Computed values

r2SCAN+rVV10 gives ilmenite sodium bismuthate [R3̄] a theoretical density of 6.61 g/cm³, an energy above the lowest-energy combination of other phases of -11 meV/atom and a cohesive energy of 3.77 eV/atom. As measured, NaBiO3 (R-3) has a density of 6.5 g/cm³ (given as relative density).

DFT (r2SCAN) gives alpha-Ta₃Ge a bulk modulus B0 of 211 GPa.